Simulation summary

Compound & Space group & Theory & Remark & Result \\
\hline
L12 PtPd₃ & Pm-3m & EAM (force field) & - & shear modulus (Hill average) 60.22 GPa; Young's modulus (Hill average) 166.7 GPa; energy of mixing from Pt and Pd in the Fm-3m structure 21.33 meV/atom; Poisson's ratio (Hill average) 0.384; longitudinal speed of sound in a polycrystal 4.685 km/s; transverse speed of sound in a polycrystal 2.031 km/s \\
MoWSe₂Te₂ & Pmn2₁ & PET-OMat-S+D3(BJ) (machine-learned potential) & - & shear modulus (Hill average) 29.98 GPa; Young's modulus (Hill average) 75.69 GPa; Poisson's ratio (Hill average) 0.262 \\
SnGe₂S₂O₄ & P1 & MACE-MPA-0+D3(BJ) (machine-learned potential) & - & shear modulus (Hill average) 17.86 GPa; Young's modulus (Hill average) 46.13 GPa; highest zone-centre vibration of the computed cell 786.1 cm⁻¹; energy of mixing from SnGe2O6 and SnGe2S6 in the C2 structure 20.98 meV/atom; Poisson's ratio (Hill average) 0.291; longitudinal speed of sound in a polycrystal 3.841 km/s \\
NiPtFeMn & P4mm & MACE-MPA-0 (machine-learned potential) & - & shear modulus (Hill average) 80.74 GPa; Young's modulus (Hill average) 210.4 GPa; elastic constant C11 274.2 GPa; elastic constant C12 75.21 GPa; elastic constant C13 165.8 GPa; elastic constant C33 277.7 GPa \\
CaZrBi2 & R-3m & PET-OMAD-S (machine-learned potential) & - & shear modulus (Hill average) 25.37 GPa; Young's modulus (Hill average) 65.86 GPa; elastic constant C11 85.55 GPa; elastic constant C12 31.86 GPa; elastic constant C13 44.88 GPa; elastic constant C33 74.69 GPa \\
Al₆Ag₂ZnNb₄Si₃ & Pmm2 & PET-OMat-S (machine-learned potential) & - & shear modulus (Hill average) 77.11 GPa; Young's modulus (Hill average) 192.7 GPa; highest zone-centre vibration of the computed cell 368.2 cm⁻¹ \\
MoCrO₆ & Pmc2₁ & PET-OMat-S (machine-learned potential) & doubtful: it relaxed to a cell whose proportions differ from the given one's by over 8% & shear modulus (Hill average) 8.08 GPa; Young's modulus (Hill average) 19.17 GPa; highest zone-centre vibration of the computed cell 1062 cm⁻¹ \\
PtFeSi₂ & P2₁ & PET-OMat-S (machine-learned potential) & - & shear modulus (Hill average) 58.21 GPa; Young's modulus (Hill average) 159.0 GPa; Poisson's ratio (Hill average) 0.365; longitudinal speed of sound in a polycrystal 5.218 km/s; transverse speed of sound in a polycrystal 2.404 km/s; elastic Debye temperature 346.0 K \\
Y3Sc3FeP2 & Amm2 & PET-OMat-S (machine-learned potential) & - & shear modulus (Hill average) 34.22 GPa; Young's modulus (Hill average) 87.83 GPa; highest zone-centre vibration of the computed cell 262.2 cm⁻¹; Poisson's ratio (Hill average) 0.283; longitudinal speed of sound in a polycrystal 4.991 km/s; transverse speed of sound in a polycrystal 2.744 km/s \\
Ca₂Si₃B & R32 & PET-MAD-S 1.6 (machine-learned potential) & - & shear modulus (Hill average) 37.62 GPa; Young's modulus (Hill average) 96.95 GPa; elastic constant C11 139.2 GPa; elastic constant C12 51.03 GPa; elastic constant C13 37.22 GPa; elastic constant C33 158.7 GPa \\
TaP & I41md & DFT-PBEsol & doubtful & shear modulus (Hill average) 127.0 GPa; Young's modulus (Hill average) 319.6 GPa; elastic constant C11 390.6 GPa; elastic constant C12 168.8 GPa; elastic constant C13 138.3 GPa; elastic constant C33 322.9 GPa \\
Al₃Co₆TaNi₂ & Pmm2 & MACE-MPA-0 (machine-learned potential) & - & shear modulus (Hill average) 65.39 GPa; Young's modulus (Hill average) 174.9 GPa; highest zone-centre vibration of the computed cell 334.6 cm⁻¹ \\
AlB₃P₄ & P-43m & DFT (LDA) & - & shear modulus (Hill average) 105.3 GPa; Young's modulus (Hill average) 253.3 GPa; elastic constant C11 254.4 GPa; elastic constant C12 85.79 GPa; elastic constant C44 122.2 GPa \\
InZrHf₆N₈ & Fm-3m & PET-OMAD-S (machine-learned potential) & - & shear modulus (Hill average) 141.2 GPa; Young's modulus (Hill average) 358.0 GPa; highest zone-centre vibration of the computed cell 565.5 cm⁻¹; energy of mixing from Hf3ZrN4 and Hf3InN4 in the Pm-3m structure 14.83 meV/atom; Poisson's ratio (Hill average) 0.268; longitudinal speed of sound in a polycrystal 5.980 km/s \\
Hg₈SeS₃Te₄ & P3m1 & Stillinger-Weber (force field) & - & shear modulus (Hill average) 16.03 GPa; Young's modulus (Hill average) 43.41 GPa; elastic constant C11 68.82 GPa; elastic constant C12 39.37 GPa; elastic constant C13 37.47 GPa; elastic constant C33 80.04 GPa \\
CuCo₂ & I4/mmm & SevenNet-l3i5 (machine-learned potential) & - & shear modulus (Hill average) 67.62 GPa; Young's modulus (Hill average) 181.5 GPa; elastic constant C11 327.7 GPa; elastic constant C12 75.17 GPa; elastic constant C13 170.0 GPa; elastic constant C33 240.5 GPa \\